Within r²SCAN, a neutral Bi interstitial in Ba3Bi4O12 (Im-3) (38-atom cell) is found to have an electronic density of states near the Fermi level (within about 0.4 eV) of 0.071 states/eV per atom.
Within vdW-DF2, Pb substituting for Hf in HfNi2Si2 (I4/mmm) (1 in 5) is found to have an electronic density of states near the Fermi level (within about 0.4 eV) of 0.551 states/eV per atom.
Neutral $\mathrm{Rh_{La}}$ (9-fold site) in La$_{8}$RhGe$_{5}$ (I$\bar{4}$) (supercell of 28 atoms) was studied in GGA-PBEsol, where its electronic density of states near the Fermi level (within about 0.4 eV) equals 0.703 states/eV per atom.
Within r²SCAN, neutral $\mathrm{Si_{Fe}}$ (14-fold site) in Fe$_{6}$BSi$_{2}$ (P31m) (supercell of 27 atoms) is found to have an electronic density of states near the Fermi level (within about 0.4 eV) of 0.425 states/eV per atom, an electron spin polarization in an energy window around E$_{F}$ of -58.31 %, a total spin magnetic moment of the cell of 34.98 μB and a largest local spin magnetic moment μ$_{spin}$ of 2.436 μB.
Within HSE, In$_{3}$Al$_{3}$P$_{5}$Sb (P3m1) is found to have an electronic density of states near the Fermi level (within about 0.4 eV) of 0.040 states/eV per atom.
Within r2SCAN-L, $\mathrm{Sb_{Ge}}$ in Pt$_{7}$AlGe$_{2}$ (I4/mmm) (1 out of 6) is found to have an electronic density of states near the Fermi level (within about 0.4 eV) of 0.402 states/eV per atom.
Hf$_{2}$Pt$_{9}$Bi (P4/mmm) was studied in optB86b-vdW, where its electronic density of states near the Fermi level (within about 0.4 eV) equals 0.445 states/eV per atom.
Within BEEF-vdW, $\mathrm{Ag_{Ni}}$ in nickel diphosphide (NiP$_{2}$) (Pnnm) (12.5% Ag-doped) is found to have an electronic density of states near the Fermi level (within about 0.4 eV) of 0.319 states/eV per atom.